DFT results

[ωB97M-V/SMD//B3LYP-D4] the aqueous cleavage of the Si-O bond of Si(OSiH3)2F-OSiH3 (a cluster model of SiO2) by water (helped by H3PO4), 3 further explicit waters, etchant at 1 mol/L, associative path (remark: this method missed its lab check): ΔG of the second intermediate vs. separated reactants (adduct, 25 °C) = 56.0 kJ mol⁻¹
[ωB97M-V/C-PCM//B3LYP-D4] breaking of the In-Sb bond in a cluster model of InSb, In(OH)2(H2O)-SbH2, on reaction with HCl in the aqueous phase, 3 additional explicit water molecules, 1 M preassociated etchant, incoming ligand binds to the metal first (remark: this method missed its lab check; includes the metal's uptake of water; the metal may hold too few waters): ΔG(IM2) relative to isolated reactants (bond unbroken, new metal-bound group other than H₂O, T = 25 °C) = -12.2 kJ mol⁻¹